Computed values

With AMSET without the carriers' screening of phonons (r2SCAN's bands fitted to HSE06's, with spin-orbit coupling), we obtain for Nb2Te9 [P-1] (temperature: 300, bands: hse06, carriers: holes, doping: 19) an AMSET-calculated hole mobility μ_h at 300 K of 10 cm²/(V s), a hole mobility μ_h at 300 K along the second-highest-mobility axis (AMSET) of 9 cm²/(V s), a POP share of the total hole scattering rate at 300 K (pure crystal) of 96 %, a polar optical phonon scattering rate of holes in the pure crystal at 300 K of 79.5 per ps, a μ_h (p = 10¹⁹ cm⁻³, 300 K, AMSET) of 8 cm²/(V s) and an AMSET electrical conductivity at 300 K for a hole concentration of 10¹⁹ cm⁻³ of 12 S/cm.
Calculations on the indium selenide In4Se3 [Pnnm] (temperature: 300, bands: hse06, carriers: holes, doping: 19) with AMSET without the carriers' screening of phonons (r2SCAN's bands fitted to HSE06's, with spin-orbit coupling) yield an AMSET-calculated hole mobility μ_h at 300 K of 106 cm²/(V s), a hole mobility μ_h at 300 K along the second-highest-mobility axis (AMSET) of 56 cm²/(V s), a POP share of the total hole scattering rate at 300 K (pure crystal) of 96 %, a polar optical phonon scattering rate of holes in the pure crystal at 300 K of 60.8 per ps, a μ_h (p = 10¹⁹ cm⁻³, 300 K, AMSET) of 88 cm²/(V s) and an AMSET electrical conductivity at 300 K for a hole concentration of 10¹⁹ cm⁻³ of 142 S/cm.
With AMSET (r2SCAN's bands fitted to HSE06's, with spin-orbit coupling), we obtain for chalcopyrite CdGeP2 [I-42d] (temperature: 300, bands: hse06, carriers: holes, doping: 19) an AMSET-calculated hole mobility μ_h at 300 K of 394 cm²/(V s), a hole mobility μ_h at 300 K along the second-highest-mobility axis (AMSET) of 263 cm²/(V s), a POP share of the total hole scattering rate at 300 K (pure crystal) of 92 %, a polar optical phonon scattering rate of holes in the pure crystal at 300 K of 11.6 per ps, a μ_h (p = 10¹⁹ cm⁻³, 300 K, AMSET) of 174 cm²/(V s) and an AMSET electrical conductivity at 300 K for a hole concentration of 10¹⁹ cm⁻³ of 279 S/cm. In the lab, CdGeP2 (I-42d) shows a hole mobility of 25 cm²/(V s) (chalcopyrite, 300 K).
Calculations on B1 BaO (temperature: 300, carriers: holes, doping: 19) with AMSET in r2SCAN with spin-orbit coupling yield an AMSET-calculated hole mobility μ_h at 300 K of 8 cm²/(V s), an AMSET thermopower at 300 K for 10¹⁹ cm⁻³ hole doping of 385 μV/K and a maximum p-type power factor at 300 K from AMSET of 33.5 μW/(cm K²).